The (C_Si + O_N) complex in β-silicon nitride (charge 0, spin 1/2, on the N site with 3 Si at a mean 1.73 Å, about Cs symmetry, nucleus: Si with 4 N at 1.72 to 1.77 Å, 2.79 Å from the atom with the most spin, mean of 2 alike) was studied in r2SCAN on HSE06 geometries (remark: the isotropic part lacks core polarization), where its isotropic hyperfine interaction with the ²⁹Si nucleus equals -4.42 MHz and its ²⁹Si anisotropic HFCC A_aniso (A∥ = A_iso + 2A_aniso) equals -1.28 MHz.

Within r2SCAN+rVV10 on r2SCAN geometries, an additional molybdenum atom in the amorphous Zn₂SiO₄ matrix (mean over the most stable site of each cell) (remark: not checked against measurements; a learned potential made the glass; charge or spin leaves the guest in some cells; an electronic state is unsure) is found to have a charge-state transition level (+1/0) referenced to the VBM of 2.55 eV.

Within HSE, an O atom (bonded to 4 Zr at 2.18 to 2.27 Å; 2.0 Å into the amorphous ZrO2 from the interface) in a stack of a-ZrO₂ on a-SiO₂ (remark: one small model of the interface) is found to have a q_IAO(O) in the ground state of -0.84 e.

Within HSE06-D3(BJ)//r2SCAN+rVV10, the reaction SiH4(g) → SiH3* + H* (dissociative adsorption; SiH3 goes to the Ge atom and H to the Si atom) at neighbouring atoms of two dimers in one row (bare Si and bare Ge) on 2×1-reconstructed clean Si(001) (surface supercell of 2.36 nm²) (remark: not checked against measurements; a state with two lone dangling bonds may have a lower, spin-polarized form) is found to have a reaction energy with the separated reactants as the zero of energy, to the product of -1.82 eV.

Within PBE0-D3(BJ)//ωB97X-D3(BJ), gaseous WOCl4(OMe2) (name: tetrachloro(dimethyl ether)oxotungsten) (remark: not checked against measurements) is found to have an ionization energy without geometry relaxation of 10.27 eV, an IP_ad of 9.66 eV, an electron affinity at the fixed neutral geometry of 2.98 eV, an adiabatic electron affinity (AEA) of 3.23 eV and a VDE (anion) of 3.45 eV.

A Zn atom (bonded to 4 O; 3.69 Å from the defect) at an O vacancy (charge 0; the missing O was bonded to 1 Ga and 2 Zn; nearest metals Ga at 1.5 Å, Zn at 1.6 Å, Zn at 2.6 Å, Ga at 2.9 Å and Zn at 3.7 Å) in amorphous indium gallium zinc oxide with an atomic ratio of In:Ga:Zn = 1:3:6 was studied in r²SCAN (remark: not checked against measurements; a learned potential made the glass; includes a lasting rearrangement of the glass; with the core hole its sign may differ), where its initial-state contribution to the Zn 1s binding energy shift from the average over Zn atoms in the defect-free film equals 0.10 eV and its initial-state Zn 1s core-level shift (CLS) from the same atom's binding energy in the pristine structure equals -0.40 eV.

Within r2SCAN+rVV10, wurtzite AlN with O on 6.25% of the anion sites and compensating vacancies on 2.08% of the cation sites (stress-free, Al47N45O3 cell) is found to have a mean Z* of Al normal to the c axis of 2.53 e, a mean BEC of Al along c of 2.68 e, a mean Z* of N normal to the c axis of -2.51 e, a mean BEC of N along c of -2.63 e, a mean Z* of O normal to the c axis of -1.99 e and a mean BEC of O along c of -2.54 e.

Within DD-PBE0 on HSE06 geometries, N on C's site next to a vacancy of C in 3C-SiC (F-43m) (3C polytype, charge 0, spin 1/2, about Cs symmetry, nucleus: C with 4 Si at 1.87 to 2.02 Å, 3.43 Å from the atom with the most spin, mean of 2 alike) is found to have a ¹³C Fermi contact term a of 40.8 MHz, a b(¹³C) (where A∥ = a + 2b) of 4.70 MHz and a N↑ − N↓ in the atom's Voronoi cell of 0.050 electrons.

Within optB88-vdW//r2SCAN+rVV10, the reaction MoCl5 → MoCl4* + Cl* at a full inhibitor layer of butylphosphonic acid (bound by BuPO3H2 + OH* → PC4H10O3* + H2O; 5.4 per nm²) on amorphous Al2O3 with 7.2 OH per nm² (1.11 nm² cell) (remark: not checked against measurements; from a constrained structure, not a true saddle; one patch of a glass that a learned potential made; the reference layer relaxed to a lower form; the slab has a lower form) is found to have a saddle-point energy relative to the isolated reactants of 9.20 eV, an activation energy from the adsorbed state of 9.89 eV and a change in transition-state energy on inhibition, inhibited minus uninhibited, most favourable site on each surface of 10.78 eV.

the reaction Ru(PhEt)(chd)* + O* → Ru(PhEt)* + cyclo[CH(O)CH2CH2CHCHCH]* on Ru(10-15) (PhEt: ethylbenzene, chd: 1,3-cyclohexadiene) was studied in harmonic transition-state theory on r2SCAN+rVV10//rev-vdW-DF2 (remark: the same calculation in rev-vdW-DF2 missed its lab check on barriers; the barrier may be far too high, as the path may not begin at the reactant's lowest pose; the path may not begin at the reactant's pose; DFT didn't follow the whole path), where its lg(k_rev/s⁻¹) at 300 °C, site-normalised, unit coverages equals -13.1.

the Σ3 (110)/(114)[1-10] asymmetric tilt grain boundary in fcc Ag was studied in PBEsol + Landauer transport (remark: the same calculation in r2SCAN missed its lab check), where its AR equals 0.101 fΩ m², its mean electron reflection probability for incidence from the (110) grain equals 10.0 %, its mean electron reflection probability for incidence from the (114) grain equals 6.33 % and its conductance per area from the Landauer formula equals 0.8133 ×10¹⁵ S/m².

A Si dangling bond (backed by three C) with added F (charge +1; spin moment 1 μB; at the interface; nearest its centre are F at 0.8 Å, Si at 0.8 Å and C at 2.2 Å) in a stack of SiO2 on 4H-SiC(11-20) was studied in PBEsol on HSE06 geometries (remark: atoms' shifts narrowly missed their lab check; one small model of the interface; includes a wider rearrangement of the stack), where its initial-state shift in the 2p binding energy of one silicon atom caused by the defect centered 0.8 Å away equals 1.11 eV, its initial-state shift in the 1s binding energy of one carbon atom caused by the defect centered 2.2 Å away equals 0.45 eV, its defect-induced ΔE_B(C 1s) (initial state, one atom 2.3 Å from the defect center, lower of 2 distinct values there) equals 0.56 eV, its initial-state ΔBE(C 1s) due to the defect (single atom, higher ΔBE of 2 site types 2.3 Å from defect center) equals 0.86 eV, its initial-state shift in the 1s binding energy of one oxygen atom caused by the defect centered 2.8 Å away equals 0.96 eV and its initial-state shift in the 2p binding energy of one silicon atom caused by the defect centered 3.1 Å away equals 1.23 eV.

Within HSE06 on r2SCAN geometries, an In atom (neighbours O at 2.07, 2.10, 2.14 and 2.14 Å; nearest metal Zn at 3.01 Å; 2.26 Å from the defect) at an O vacancy (charge +1; the missing O was bonded to 3 In and 1 Zn; nearest metals Zn at 1.8 Å, In at 2.3 Å, In at 2.5 Å, In at 2.8 Å and In at 2.9 Å) in amorphous indium gallium zinc oxide with an atomic ratio of In:Ga:Zn = 5:1:6 (remark: a learned potential made the glass; it may ionize in a larger cell; this form is never the stable one in HSE06) is found to have a spin-up minus spin-down s-electron count in the atomic PAW sphere of 0.048 electrons, a p component of the local spin magnetization in the PAW sphere of 0.036 electrons and a spin-up minus spin-down d occupation in the atom's PAW sphere of 0.013 electrons.

H_P in gallium phosphide (GaP) was studied in HSE, where its nearest-neighbour H–Ga distance, charge state +2 equals 1.65 angstrom, its magnitude of the H displacement from its lattice site for defect charge +2 equals 0.66 angstrom, its nearest-neighbour H–Ga distance, charge state 0 equals 1.55 angstrom, its magnitude of the H displacement from its lattice site for defect charge 0 equals 0.96 angstrom, its nearest-neighbour H–Ga distance, charge state -1 equals 1.77 angstrom and its magnitude of the H displacement from its lattice site for defect charge -1 equals 1.13 angstrom.

Liᵢ in B-tantalum pentoxide (C2/c, No. 15) was studied in HSE (remark: a lower state may be missing; a less sure level; not converged with the cell's size; may be too deep; the host's gap is unsure; this method missed its lab check), where its charge-state transition level (+1/0) referenced to the VBM equals 4.66 eV and its charge-state transition level (+1/0) under the CBM equals 0.10 eV.

The (Al_Ga + V_Ga) complex in gallium nitride (GaN) (charge -3, atom: Ga with 4 N at 1.85 to 1.99 Å, 3.1 Å from the defect) was studied in r²SCAN, where its net Bader charge on Ga in the ground state equals 1.61 e and its shift in the QTAIM atomic charge of Ga from its value in the defect-free crystal equals 0.00 e.

Within r2SCAN+rVV10, HfCl4 adsorbed on a full inhibitor layer of 3-hexyne (bound by hexyne → C6H9* + ½ H2; 2.7 per nm²), less one molecule per cell, on clean Cu(111) (supercell area of 1.48 nm²) is found to have a closest approach of the molecule's Cl to any surface Cu atom of 2.39 angstrom, a closest approach of the molecule's Hf to any surface Cu atom of 2.73 angstrom, a smallest separation between an Hf atom of the molecule and an C atom of an inhibitor of 2.26 angstrom, a vertical distance of the precursor's Hf above the undisturbed layer's highest heavy atom of -0.9 angstrom and a net Bader charge of the adsorbed molecule of -0.26 e.

A C atom (in a molecule with no bond to the surface; bonded to 2 H and 2 C; 0.4 Å below the adsorbate-free surface's top heavy atom) of intact adsorbed BuSH on amorphous SiO₂ bearing 4.1 OH groups per square nanometer (surface coverage 0.69 nm⁻²) was studied in r2SCAN+rVV10 (remark: one small patch, and a learned potential made the glass; the surface is metastable, as it has a lower form), where its bond distance R(C–H) equals 1.10 angstrom and its interatomic distance between bonded C atoms equals 1.52 angstrom.

Within PBEsol + non-self-consistent spin-orbit coupling on rescaled r2SCAN geometries, a free-standing 0.45 nm thick (112) film of NbAs (I41md) (4 atomic layers, unlike faces with the top one Nb-terminated, 300 K, current along [1-10]) (remark: not checked against measurements) is found to have a ballistic conductance per unit width at E − E_F = -0.2 eV of 2.80 G₀/nm, a ballistic conductance per unit width at E − E_F = -0.1 eV of 1.41 G₀/nm, a ballistic conductance per unit width at E − E_F = +0.1 eV of 0.875 G₀/nm and a ballistic conductance per unit width at E − E_F = +0.2 eV of 1.74 G₀/nm.

the gas-phase dissociation WO2F⁻ → WO2 + F⁻ was studied in ωB97M-V//ωB97X-D3(BJ) (remark: not checked against measurements; spin-contaminated), where its dissociation energy D_0 equals 5.51 eV.

an isolated pair of neutral Li and Tc atoms (lowest electronic state found, relative to the separate atoms) was studied in scalar-relativistic LDA (remark: not checked against measurements), where its interaction energy ΔE_int at 0.35 Å equals 794.5 eV, its interaction energy ΔE_int at 0.4 Å equals 562.2 eV, its interaction energy ΔE_int at 0.45 Å equals 404.4 eV, its interaction energy ΔE_int at 0.5 Å equals 296.3 eV, its interaction energy ΔE_int at 0.6 Å equals 167.7 eV and its interaction energy ΔE_int at 0.7 Å equals 100.0 eV.

Within harmonic transition-state theory on r2SCAN+rVV10//rev-vdW-DF2, the reaction Ti(CH3CH(CH2)CH3)Cl3* + H* → TiCl3* + CH3CH(CH3)CH3* on Al-terminated γ-TiAl(110) (remark: the same calculation in rev-vdW-DF2 missed its lab check on barriers; the energy of spin polarization is rev-vdW-DF2's; a much lower path may exist; the slab's lower magnetic state isn't used) is found to have a lg(k_rev/s⁻¹) at 300 °C, site-normalised, unit coverages of 2.1.

Within PBE0-D3(BJ) on r2SCAN+rVV10 geometries, the reaction Si-O + HBr → Si-Br + H-O of one molecule with one Si-O bond in amorphous porous organosilicate (SiCOH) with a 2:3 molar ratio of methyl groups to silicon (Si₂₇C₁₈O₄₅H₅₄ structural model) (lowest obtained in a survey of bonds of the same type) (remark: the same calculation in r2SCAN+rVV10 missed its lab check on reaction energies; the glass is a bond-switching model) is found to have an energy change on reaction, starting from the free gas and the gas-free glass (negative when favoured) of -0.26 eV.

atomic S on the Co/Si-terminated CoSi(100) surface (1.3 S atoms/nm², most stable site) was studied in RPBE on rescaled rev-vdW-DF2 geometries (remark: the same calculation in rev-vdW-DF2 missed its lab check on pure metals; the clean slab may be magnetic), where its energy of adsorption per S atom from H₂S gas with release of H₂ gas (negative for an exothermic process) equals -0.97 eV.